Computed values

With LAK on r2SCAN geometries, we obtain for an O atom (neighbours Zn at 1.97 Å (which has 5 O), Zn at 1.99 Å (5 O), Zn at 2.01 Å (5 O), In at 2.17 Å (5 O); 2.9 Å from the defect) at an O vacancy holding one H (charge 0; as H on metal; the missing O was bonded to 1 In, 1 Ga and 2 Zn; nearest metals Ga at 1.6 Å, In at 2.0 Å, Zn at 2.6 Å, Zn at 2.7 Å and Zn at 2.7 Å) in non-crystalline In–Ga–Zn oxide with [In]:[Ga]:[Zn] = 5:1:6 (remark: a learned potential made the glass; it may ionize in a larger cell; this form is never the stable one in HSE06) a s-orbital spin population in the atom's PAW sphere of 0.005 electrons and a p component of the local spin magnetization in the PAW sphere of 0.057 electrons.
With rev-vdW-DF2//r2SCAN+rVV10, we obtain for the reaction O-GaEt2* + O3 → O-GaEt(OOOEt)* (oxidant's insertion; following O-H* + GaEt3 → O-GaEt2* + C2H6; the grafted Ga is bonded to one O and one OH of the surface) on low-cristobalite SiO₂(101) with 4.9 single silanol groups per square nanometre (cell cross-section 1.63 nm² parallel to the surface) (remark: not checked against measurements; a barrierless path may exist; a higher saddle may lie on the way; one determinant describes ozone poorly; the saddle covers only a later part of the step; the saddle covers only part of the step) a backward reaction barrier of 2.24 eV.
With r2SCAN ΔSCF on r2SCAN+rVV10 geometries, we obtain for a Ru atom (in a molecule with no bond to the surface; bonded to 10 C) of intact adsorbed (benzene)(1,3-cyclohexadiene)ruthenium on am-Al₂O₃ with a surface OH concentration of 7.2 per nm² (coverage 0.90 × 10¹⁴ cm⁻²) (remark: not checked against measurements; one small patch, and a learned potential made the glass; the surface is metastable, as it has a lower form; less sure for a transition metal in a compound) a core-level Ru 3d5/2 binding-energy shift (relative to Ru bonded to 10 C in gaseous Ru(C6H6)(chd)) of -0.52 eV, an initial-state part of the Ru 3d5/2 shift (relative to Ru bonded to 10 C in gaseous Ru(C6H6)(chd)) of 0.20 eV and a final-state (screening) part of the Ru 3d5/2 shift (relative to Ru bonded to 10 C in gaseous Ru(C6H6)(chd)) of -0.72 eV.
With LAK on r2SCAN geometries, we obtain for an In atom (bonded to 5 O; 3.91 Å from the defect) at interstitial H (charge -1; as H on metal; nearest metals In at 1.9 Å, In at 2.7 Å, In at 2.9 Å, In at 3.1 Å and In at 3.2 Å) in amorphous In₂O₃ (remark: such values missed their lab check, which had only other elements; a learned potential made the glass; usually not the lowest form at this charge) a C_Q (e²qQ/h) of ¹¹⁵In of 263 MHz.
With HSE06, we obtain for a Cr-on-Hf substitution (Cr_Hf) in ordered Hf₀.₅Zr₀.₅O₂ (Pc) (polar orthorhombic phase, Hf and Zr in alternate (001) planes, charge +1, spin 1/2, about C1 symmetry, nucleus: O with 1 Cr at 1.94 Å, 2 Zr at 2.17 to 2.30 Å and 1 Hf at 2.41 Å, 1.94 Å from the atom with the most spin) (remark: may be spin-contaminated) an integrated p spin density inside the atomic PAW sphere of -0.014 electrons.
Calculations on Pd on Zr's site in monoclinic ZrO2 (P21/c) (charge -1, spin 1/2, about C1 symmetry, nucleus: O with 3 Zr at 2.15 to 2.36 Å and 1 Pd at 2.19 Å, 2.19 Å from the atom with the most spin) with r2SCAN on HSE06 geometries (remark: in a test radical the isotropic part was over 25% off the all-electron value) yield an isotropic ¹⁷O HFCC of -12.8 MHz and an anisotropic ¹⁷O hyperfine coupling constant b (A∥ = a + 2b) of -2.47 MHz.
With r2SCAN+rVV10, we obtain for anatase TiO₂ with 3 Ti replaced by B plus 1 B interstitial per 16 f.u. (most stable configuration found, fully relaxed cell, P1 symmetry) (remark: not checked against measurements) a length of the shortest cell axis of 3.801 angstrom, a middle value of the three lattice constants of 3.817 angstrom, a largest of the lattice constants a, b and c of 9.288 angstrom, a cell volume per formula unit of 33.66 Å^3 and a maximum deviation of the atoms from their ideal crystallographic positions of 1.11 angstrom.
Calculations on Pd_4 adsorbed on pristine rutile TiO₂(110) (lowest in energy among the heaped or upright isomers) with r2SCAN+rVV10 (remark: depends on the slab's thickness) yield a minimum intra-cluster Pd-Pd bond length of 2.48 angstrom, a distance to the nearest surface O atom of 2.13 angstrom, a cluster charge by Bader (QTAIM) partitioning of 0.39 e, a Hirshfeld-partitioned net spin moment on the supported cluster of 1.9 μB and an adhesion energy relative to the free cluster frozen in its supported geometry (positive = bound) of 3.85 eV.
Calculations on the aqueous In(OH)₂(H₂O)-NHIn(OH)₂(H₂O) + HF reaction (In–N cleavage, InN cluster model) (3 additional explicit waters, etchant concentration 1 mol/L, via initial coordination of the entering group to the metal) with ωB97M-V/SMD//B3LYP-D4 (remark: this method missed its lab check; the metal has fewer neighbors than in many solids, so may react far more easily than its film; the metal may hold too few waters; ωB97M-V's barriers on metals are below measured ones; forms with a further bridge, which can be much lower, were left out) yield a gas-phase electronic contribution to ΔG‡ at 25 °C of 69.2 kJ mol⁻¹, an implicit-solvent correction to the activation free energy at 25 °C of -12.1 kJ mol⁻¹, a ΔZPVE term in ΔG‡ (25 °C) of -1.5 kJ mol⁻¹, a thermal enthalpy part of the Gibbs energy barrier at 25 °C of -2.8 kJ mol⁻¹ and an entropic barrier −TΔS‡ at 25 °C of 5.3 kJ mol⁻¹.
With rev-vdW-DF2, we obtain for the reaction chd* → cyclo[CH₂CHCHCHCHCH]* + H* on Mo(110) precovered with 1.7 C₆H₆ per nm² (1.75 nm² cell, chd: 1,3-cyclohexadiene) (remark: this method missed its lab check on clean surfaces' barriers) an activation energy (E_a) relative to the adsorbed reactant state of 0.23 eV.
With r2SCAN ΔSCF on HSE06 geometries, we obtain for a Si atom (bonded to 2 Si at 2.31 to 2.34 Å and 1 Ge at 2.44 Å; 0.0 Å from the defect's centre; 0.7 Å into the Si0.75Ge0.25 from the interface) at a Si dangling bond (backed by two Si and one Ge, a centre of the Pb family) (charge -1; 0.7 Å into the Si0.75Ge0.25 from the interface) in a stack of SiO₂ on Si₀.₇₅Ge₀.₂₅(001) biaxially strained to the Si lattice constant (remark: atoms' shifts narrowly missed their lab check; one small model of the interface; the alloy is an ordered stand-in; the frozen core made Si's shifts 12% too large in test molecules) a defect-induced shift in the Si 2p binding energy of the same atom of -1.46 eV.
With r2SCAN-D4//ωB97X-D3(BJ), we obtain for the gas-phase dissociative electron attachment e⁻ + LaH(OiPr)2 → LaH(OiPr) + OiPr⁻ (remark: not checked against measurements) a thermochemical threshold at 0 K of 2.94 eV.
Calculations on MoF₅* on N(CH₃)₂-precovered Si-terminated t-MoSi₂(112) (3.2 N(CH₃)₂ per nm²) (1.24 nm² of surface per periodic cell) with RPBE//rev-vdW-DF2 (remark: the same calculation in rev-vdW-DF2 missed its lab check on clean surfaces; an adsorbed state may be short-lived; it may split as it lands) yield an adsorption energy (negative values indicate binding) of -1.25 eV and a change in adsorbate binding energy from the clean surface (positive = weakened, negative = strengthened) of 0.48 eV.
Calculations on the aqueous conversion of [WO(C2O4)(OH)(H2O)2] (distorted octahedral, doublet, ligand bound by 2 carboxyl O) to [WO(C2O4)(OH)(H2O)] (trigonal bipyramidal, doublet, ligand bound by 2 carboxyl O) (balanced by liquid water; ligand, in any protonation state: oxalate) with r2SCAN-D4/SMD//B3LYP-D4 with no outer waters (remark: not checked against measurements) yield a standard Gibbs energy change at 25 °C of 15.9 kJ mol⁻¹.
With r2SCAN+rVV10 with HSE06 band edges, we obtain for a Si-on-Te substitution (Si_Te) in ordered Mg₀.₇₅Cd₀.₂₅Te (P-43m) (chemically ordered alloy) (remark: a further charge may be stable) a minimum stable charge state of -2 e.
Calculations on the Ga–Ga complex (Ga_As–Ga_As) in GaAs (charge 0, spin 1, about Cs symmetry, nucleus: As with 4 Ga at 2.45 to 2.47 Å, 3.98 Å from the atom with the most spin) with DD-PBE0 on HSE06 geometries (remark: the ground state is unsure) yield a C_Q(⁷⁵As) of -5.70 MHz and a site spin magnetisation (Voronoi-cell integration) of 0.051 electrons.
With HSE06-D3(BJ)//r2SCAN+rVV10, we obtain for the reaction SiH2Cl2(g) → SiH2Cl* + Cl* (dissociative adsorption; SiH2Cl goes to the N atom and Cl to the Al atom) at two bonded surface atoms (bare Al and bare N) on clean AlN(11-20) slab (calculated in a cell of 1.07 square nanometers) (remark: its k-points omit Γ, so the gap may be too wide) a calculated electronic gap of the thin slab model with its surface states prior to the reaction step of 4.75 eV, a vacuum-referenced highest occupied level of the unreacted slab of -6.55 eV, a slab LUMO energy relative to vacuum before the reaction step of -1.80 eV and a calculated band gap of the thin slab with adsorbed products (surface states included) of 4.31 eV.
Calculations on defect complex of N_O and H near the interface of amorphous SiO₂ on amorphous InGaZnO₄ (at a depth of 1.1 Å in amorphous InGaZnO₄ from interface 2) with r2SCAN (remark: one site in one model; not checked against measurements) yield a passivation reaction energy referenced to H₂ molecules, with the Fermi level at mid-gap of amorphous InGaZnO₄ (negative = exothermic) of -2.07 eV.
With harmonic transition-state theory on optB88-vdW//rev-vdW-DF2, we obtain for the reaction Ni(acac)2* → Ni(acac)* + acac* on Ni/Si-terminated NiSi(111) precovered with 2.6 N(CH3)2 per nm² (1.54 nm² cell, acac: acetylacetonate) (remark: the same calculation in rev-vdW-DF2 missed its lab check on clean surfaces' barriers; the layer rearranges into a higher form than its reference, and a lower one may exist; a lower path may have been missed; any barrier to entering the layer is left out; may be too fast, as any rise to the separated fragments isn't counted; DFT didn't follow the whole path) a log10(s_r) at 300 °C, with s_r the reactive sticking coefficient without blocking by the layer of 0.0.
With PBEsol, we obtain for an In monomer on Rh(110) a nearest-neighbour distance to Rh at the saddle point for the most facile hop of 2.57 angstrom, an adatom z coordinate at the saddle point of the easiest hop, with the clean surface's topmost atom at z = 0 of 1.58 angstrom, a QTAIM (Bader) charge at the saddle point of the lowest-barrier hop of 0.47 e and an absolute value of the Hirshfeld-projected spin moment on the adatom, easiest-hop TS of 0.00 μB.
With transition-state theory on rev-vdW-DF2//r2SCAN+rVV10, we obtain for the reaction GeCl2(g) + H* → GeHCl2* (insertion in a surface bond) at a surface Ge atom on H-covered Ge(001)-2×1 (2.56 nm² cell) (remark: not checked against measurements) a log10(rate/s⁻¹) per free site from the gas at 1 Torr, 300 °C of -3.9, a log10(rate/s⁻¹) per free site from the gas at 1 Torr, 400 °C of -3.1, a log10(rate/s⁻¹) per free site from the gas at 1 Torr, 500 °C of -2.5, a log10 k (s⁻¹) for barrier crossing from the adsorbed state, 300 °C of 2.5, a log10 k (s⁻¹) for barrier crossing from the adsorbed state, 400 °C of 4.0 and a log10 k (s⁻¹) for barrier crossing from the adsorbed state, 500 °C of 5.2.
Calculations on a Si atom (in a molecule with no bond to the surface; bonded to O and 3 C) of intact adsorbed SiMe3(OMe) on dimerized Si(100) (2×1) fully covered by OH/H pairs, one per dimer, with the OH groups in line along one side of the row (coverage 0.85 × 10¹⁴ cm⁻²) with PBEsol ΔSCF on r2SCAN+rVV10 geometries (remark: its lab check passed, but had no case like this; the surface is metastable, as it has a lower form) yield an E_B(Si 2p3/2) (adsorbate-free surface E_vac = 0, calibrated to one experimental line) of 106.16 eV and a ΔE_B(Si 2p3/2) relative to the substrate line of 2.45 eV.
Calculations on an O atom (bonded to 1 In, 1 Ga and 1 Zn; 3.84 Å from the defect) at an O vacancy (charge 0; the missing O was bonded to 1 Ga and 3 Zn; nearest metals Zn at 1.4 Å, Ga at 1.6 Å, Zn at 2.4 Å, Zn at 2.6 Å and Zn at 3.3 Å) in amorphous In-Ga-Zn oxide (In:Ga:Zn = 1:3:6) with r2SCAN (remark: such values missed their lab check; a learned potential made the glass; includes a lasting rearrangement of the glass) yield a ¹⁷O quadrupolar coupling constant C_Q of 3.67 MHz and a η_Q of 0.45.
Calculations on Ti diffusion along the Σ11 [1-10] symmetric tilt boundary with a (113) boundary plane in fcc Cu with RPBE (remark: the same calculation in r2SCAN missed its lab check) yield an energy of the segregated solute minus that at its most stable site in bulk Cu of -0.13 eV.
With ωB97M-V//ωB97X-D3(BJ), we obtain for the gas-phase ion-pair formation e⁻ + WCl4(OiPr)2 → WCl3(OiPr)2⁺ + Cl⁻ + e⁻ (remark: not checked against measurements) a thermochemical threshold at 0 K of 6.18 eV.
With r2SCAN molecular dynamics, we obtain for the recoil ejection of Hf from the surface of fluorinated m-HfO₂(001) (7.6 bridging F nm⁻²) (kick along the outward normal to the Hf atom, which has 4 Hf-O and 2 Hf-F bonds to the surface and lies 1.13 Å below the highest atom, 1.06 nm² cell at 0 K, one trajectory after a recoil of 17.35 eV, the departing fragment being the kicked atoms with any ligands that hung on them, less any that have broken away) (remark: may be off, as the trajectory didn't conserve energy well) an E_⊥ of the departing fragment at 13.72 fs of 14.71 eV, an E_⊥ of the departing fragment at 25.44 fs of 12.10 eV, an E_⊥ of the departing fragment at 41.09 fs of 9.49 eV, an E_⊥ of the departing fragment at 58.63 fs of 7.22 eV, an E_⊥ of the departing fragment at 76.63 fs of 4.49 eV and an E_⊥ of the departing fragment at 103.55 fs of 2.30 eV.
With HSE06 on r2SCAN geometries, we obtain for an O atom (bonded to 3 Ga; 2.63 Å from the defect) at an O vacancy holding one H (charge +1; as H on metal; the missing O was bonded to 3 Ga; nearest metals Ga at 1.6 Å, Ga at 2.8 Å, Ga at 3.0 Å, Ga at 3.1 Å and Ga at 3.3 Å) in amorphous Ga2O3 (remark: such values missed their lab check; a learned potential made the glass) a ¹⁷O quadrupolar coupling constant C_Q of 5.47 MHz.
With RPBE//rev-vdW-DF2, we obtain for SiH₂Cl₂ on Si-terminated TaSi₂(10-12) with a preadsorbed N(CH₃)₂ density of 3.9 × 10¹⁴ cm⁻² (1.53 nm² of surface per periodic cell) (remark: a rough estimate, and no saddle) an E_barrier for adlayer penetration, from the gas phase of 2.06 eV.
With r2SCAN, we obtain for N trapped at a vacancy of Ru in RuO2 (P42/mnm) (N next to 1 O, one O atom moved from its own site to a site of Ru, including the vacancy's formation, N taken from NH3 with release of H2, removed Ru referred to the pure element) (remark: not checked against measurements; run without spin, though r2SCAN would give the crystal moments) a solution energy without ZPE correction of 5.99 eV and a dissolution energy including zero-point vibrational energy of 5.61 eV.
With transition-state theory with Eckart tunneling on ωB97M-V//ωB97X-D3(BJ), we obtain for the protonolysis reaction SiHCl₂CH₃(g) + HCl(g) → SiHCl₃(g) + CH₄(g) (remark: this method missed its lab check on rates) a base-10 logarithm of the high-pressure-limit probability of reaction per collision at 100 °C of -30.2, a base-10 logarithm of the high-pressure-limit probability of reaction per collision at 200 °C of -24.7, a base-10 logarithm of the high-pressure-limit probability of reaction per collision at 300 °C of -21.1 and a base-10 logarithm of the high-pressure-limit probability of reaction per collision at 400 °C of -18.6.
With optB88-vdW//rev-vdW-DF2, we obtain for the reaction Hf(NH2)(Cp)* + H* → Hf(NH2)* + CpH* on Hf/N-terminated HfN(100) (remark: the same calculation in rev-vdW-DF2 missed its lab check; close to its periodic image, so may depend on the cell's size; a lower minimum lies just before the saddle; only an estimate, as no saddle converged) a transition-state energy relative to the separately adsorbed reactants of 2.14 eV.
Calculations on F on O's site next to a vacancy of Al in rhombohedral LaAlO3 (R-3c) (charge -2, atom: Al with 5 O at 1.83 to 1.90 Å and 1 F at 1.87 Å, 1.9 Å from the defect) with PBEsol ΔSCF on r2SCAN geometries (remark: such values missed their lab check, which had only other elements) yield a binding-energy shift of the Al 2p photoemission peak from its position in the defect-free material of 0.09 eV.